Be2Te3O8 (C2/c); HSE06; calculated minimum direct energy gap: 4.73 eV; calculated energy gap including spin-orbit interaction: 4.57 eV